First-principles data

Calculations on Pt5Ag4 in I4/mmm with DFT-r2SCAN yield an absorptive part of the interband relative permittivity at 0.5 eV of 138, an absorptive part of the interband relative permittivity at 0.75 eV of 78, an absorptive part of the interband relative permittivity at 1 eV of 47, an absorptive part of the interband relative permittivity at 1.25 eV of 36, an absorptive part of the interband relative permittivity at 1.5 eV of 26 and an absorptive part of the interband relative permittivity at 2 eV of 16. With DFT-r2SCAN, we obtain for Sc3Ni2 in P-3m1, #164 an absorptive part of the interband relative permittivity at 0.5 eV of 56, an absorptive part of the interband relative permittivity at 0.75 eV of 32, an absorptive part of the interband relative permittivity at 1 eV of 24, an absorptive part of the interband relative permittivity at 1.25 eV of 28, an absorptive part of the interband relative permittivity at 1.5 eV of 17 and an absorptive part of the interband relative permittivity at 2 eV of 14. With DFT-r2SCAN, we obtain for UNi4In in F-43m, #216 an absorptive part of the interband relative permittivity at 3 eV of 18 and an absorptive part of the interband relative permittivity at 5 eV of 12. With DFT-r2SCAN, we obtain for LaIrB in Cmce, #64 an absorptive part of the interband relative permittivity at 3 eV of 14 and an absorptive part of the interband relative permittivity at 5 eV of 8.0.